DFT results

Crystal, Space group, System, Theory, Electron effective mass m* [m_0]
ordered In₀.₅Al₀.₅Se, I4̄2d, -, HSE06, 0.35
Mg1 Pb1 Se3 Zn1, P6₃mc, P = 6 GPa, AM05, 0.51